First-principles data

Q: What does HSE06 give for Al2Rh2Ir2CdMg (P-4m2) (remark: doubtful)?
A: The DOS within ~0.4 eV of EF is 0.199 states/eV per atom.

Task: estimate the r²SCAN result for a rhenium-for-scandium substitution (Re_Sc) in rock-salt scandium monoselenide (x_Re = 6.25%).
Answer: DOS within ~0.4 eV of EF 0.559 states/eV per atom

Q: What does HISS give for a zirconium-for-hafnium substitution (Zr_Hf) (14-fold site) in NiHf4Ge4 (C2/m) (1 out of 12)?
A: The DOS within ~0.4 eV of EF is 0.338 states/eV per atom.

Task: estimate the r²SCAN result for a tin-for-antimony substitution (Sn_Sb) in Ga3Au4La2Sb (P-4m2) (1 out of 4).
Answer: DOS within ~0.4 eV of EF 0.464 states/eV per atom

Task: estimate the HSE06 result for HfZrTi2N4 (P4mm).
Answer: DOS within ~0.4 eV of EF 0.321 states/eV per atom

Task: estimate the MS-PBEl result for InPd2Ag4Sb (Immm).
Answer: DOS within ~0.4 eV of EF 0.368 states/eV per atom

Task: estimate the MS-PBEl result for In substituting for Si (site 1 of 3) in Y2FePt3Si4 (C222) (1 in 12) (remark: doubtful: the average over energy may be far from the value at the Fermi level itself, and can even change the other way).
Answer: DOS within ~0.4 eV of EF 0.394 states/eV per atom

Task: estimate the HSE12s result for Zr2Ru3PdSi3 (Amm2).
Answer: DOS within ~0.4 eV of EF 0.432 states/eV per atom

Task: estimate the HSE06 result for Sn4Ni2Co (R-3m).
Answer: DOS within ~0.4 eV of EF 0.371 states/eV per atom

Q: What does OFR2 give for ScTiSi (P4/nmm)?
A: The DOS within ~0.4 eV of EF is 0.857 states/eV per atom.

Task: estimate the r2SCAN+SOC result for Ge10Si5C (P1).
Answer: DOS within ~0.4 eV of EF 0.047 states/eV per atom

Task: estimate the r2SCAN+D3(BJ)-ATM result for a neutral tungsten interstitial (W_i) in W3Ta2S5Se5 (Cm) (30 atoms per supercell).
Answer: DOS within ~0.4 eV of EF 0.250 states/eV per atom